Computed values

AgBO2 (Cc); mBJ (remark: doubtful); hole effective mass mh* harmonically averaged over directions 1.394 m₀
Ag2Au2SnPbO4 (C2), +1% biaxial strain in the (001) plane, other dimensions held; DFT-r2SCAN; lowest zone-center optical phonon frequency (negative if imaginary) 25.03 1/cm; mean high-frequency relative permittivity 7.565; n∞ (orientational average) 2.750